LiVMoO6 in P21/m, (001) surface; r2SCAN+rVV10; semilocal ionization energy: 7.33 eV; CBM depth below vacuum (semi-local functional): 4.34 eV